compound & symmetry & method & remark & enthalpy of formation [eV/atom] \\
\hline
GaAl2PAs2 & Imm2, #44 & TPSS & doubtful: it includes the strain energy of another functional's geometry & -0.47 \\